{"formula": "O-site N dopant in low-density a-InGaZnO₄ (5.24 g/cc)", "case": "parent site O, CN = 3: Ga (1.82 Å), Zn (1.90 Å), In (2.11 Å)", "xc": "HSE06 (relaxed in HSE06)", "remark": "a learned potential made the glass; not checked against measurements, and a related check on crystals missed; one site in one model; includes a lasting rearrangement of the glass", "trap depth E_c − E_t (-1/0) [eV]": 0.91, "trap level E_t − E_v (-1/+1) [eV]": 1.48, "acceptor ionization energy (-1/0) [eV]": 1.82}